Simulation summary

| Compound | System | Theory | Remark | Pairing energy (positive means attraction) for Fermi level at the host's own trapped hole's level [eV] |
|---|---|---|---|---|
| m-hafnium oxide | $\mathrm{La_{Hf}}$–$\mathrm{F_{i}}$ pair | HSE06 | the host may rearrange around La_Hf–F_i(+1); a lower state of La_Hf–F_i(+1) may be missing; the host may rearrange around La_Hf(+2); F_i(+1) can rearrange into a lower defect; F_i can rearrange into a lower defect | 1.97 |